First-principles data

[LAK ΔSCF on r2SCAN geometries] stack of ZrO2 (monoclinic, (010) orientation) between TiN(001) electrodes with its oxygen content raised by 5.5 atoms/nm², Zr atom (bonded to 6 O at 2.02 to 2.27 Å and 1 Cl at 2.57 Å; bonded to the added Cl; 3.5 Å into the monoclinic ZrO2(010) from the electrode's outer plane) at interstitial Cl (2.3 Å into the monoclinic ZrO2(010) from the electrode's outer plane) in a stack (remark: atoms' shifts narrowly missed their lab check; one small model of the interface; a final state screened by an electron from the metal, up to 1 eV under the poorly screened one; the oxide's binding energies are probably too high): Zr 3d BE shift vs. ZrF4(g) (solid from E_F, gas from E_vac) = -9.32 eV